Computed values

According to r²SCAN, a neutral Dy vacancy in DyZn2 (Imma) (Dy-rich) has a ΔE_f of 3.05 eV. According to r²SCAN, a neutral Ga vacancy in ScGa7N8 (Cm) (site 2a at 0.5 0 0.0, Ga-rich) has a ΔE_f of 7.30 eV. At the r²SCAN level, the V(Ba)× defect in Ruddlesden-Popper ZrBa2O4 (I4/mmm) (under barium-rich conditions) shows a ΔE_f of 8.51 eV. According to r²SCAN, the V(Sr)× defect in SnSrS3 (Pnma) (under strontium-rich conditions) has a ΔE_f of 6.37 eV.